Simulation summary

compound; space group; system; functional; energy difference ΔE with respect to the P3m1 arrangement having 14% dissimilar-atom pairs [meV per atom]
MgCd2Zn3S6; No. 156; P3m1-type order, 7% pairs of dissimilar atoms; DFT-HSE06; -0.626